Calculated properties

Q: What does r²SCAN+rVV10 give for a surface In atom (bonded to 3 As, and to Cl of the adsorbate; 0.3 Å below the adsorbate-free surface's top heavy atom) beside reacted HCl (split into Cl (on In) and H (on As)) on bare, unpassivated (110) In0.5Ga0.5As (at a coverage of 0.69/nm²) (remark: the alloy is an ordered stand-in; other products may be lower)?
A: The shortest In-As bond distance is 2.63 Å, the largest bonded In–As distance is 2.66 Å and the bond length between surface In and adsorbate Cl is 2.42 Å.